Simulation summary

Compound	System	Method	Remark	E_seg,min (bulk interstitial reference in RuAl, negative = bound) [eV]
interstitial N at the Σ5 (310)[001] symmetric tilt grain boundary in RuAl with the CsCl structure	A = 0.84 nm² per solute	DFT-PBEsol	not checked against measurements	-0.68